First-principles data

At the GGA-PBEsol level, Rb₂LiAuH₆ in I4/mmm, No. 139 (-1% uniaxial strain along [100]) shows a calculated bandgap of 2.2 eV. When ZrAl2 (P63/mmc) is measured, the band gap is 0 eV (a metal, no gap). At the r2SCAN meta-GGA level, ZrAl₂ in P6₂22, No. 180 shows a calculated bandgap of 0.0 eV. At the rSCAN level, ordered SnS₀.₂₅Se₀.₂₅Te₀.₅ in Cmmm, No. 65 (at 4 GPa) shows a calculated bandgap of 0.0 eV. At the HSE06 hybrid DFT level, SrHg₂InBi in C2/m, No. 12 (-1% biaxial strain in the (010) plane) shows a calculated bandgap of 0.0 eV. At the HSEsol level, AlGa3Sn4S4 in Pm (at 4.5 GPa) shows a calculated bandgap of 0.0 eV. According to r²SCAN+D3(BJ), Cu₂AsCl in P3m1, No. 156 (at 1.5 GPa) has a calculated bandgap of 0.0 eV. At the M06-SX level, ScNi₄Cu in F4̄3m, No. 216 shows a calculated bandgap of 0.0 eV. At the HSE06+D3(BJ) level, YBrClI in P1̄, No. 2 (-0.5% uniaxial strain along [010]) shows a calculated bandgap of 3.5 eV. At the HSE06+D3(BJ) level, Pb₄H₆Cl₁₀Si₄ in P1̄, No. 2 (at 4.5 GPa) shows a calculated bandgap of 2.3 eV. Experimentally, WS2 (layer-type, P63/mmc) has a band gap of 1.35 eV. According to rev-vdW-DF2, WS₂ in Pa3̄, No. 205 has a calculated bandgap of 0.0 eV. According to HSE06 hybrid DFT, Al4MnPd5 in P4/mmm (remark: not the ground state) has a calculated bandgap of 0.0 eV. According to SG4, MgSc₂SnO₆ in P6̄m2, No. 187 has a calculated bandgap of 1.3 eV. At the HSE06 hybrid DFT level, Cd2Sn2HgTe5 in P-1 (P-1 order with 44% unlike pairs) shows a calculated bandgap of 0.0 eV. At the GGA-PBEsol level, Y3Pd3CdPb2 in Amm2 shows a calculated bandgap of 0.0 eV. According to r²SCAN50, Cu2CdSiSe2Te2 in Fmm2 (-2.25% biaxial strain in the (100) plane) has a calculated bandgap of 3.5 eV. According to DD-PBE0, AgAlGeO₄ in I4̄, No. 82 (-1.2% biaxial strain in the (001) plane) has a calculated bandgap of 3.2 eV.